DFT results

AlN (aluminum nitride), pair made of Hf on the Al site and Ti on the Al site, charge -1, spin 3/2, about C1 symmetry, nucleus: N with 2 Al at 1.80 to 1.82 Å, 1 Hf at 2.02 Å and 1 Ti at 2.07 Å, 2.07 Å from the atom with the most spin / r2SCAN on HSE06 geometries (remark: the ground state is unsure; in a test radical the isotropic part was over 25% off the all-electron value) / ¹⁴N Fermi contact hyperfine constant: 0.14 MHz / ¹⁴N anisotropic hyperfine constant b (A∥ = a + 2b): -0.83 MHz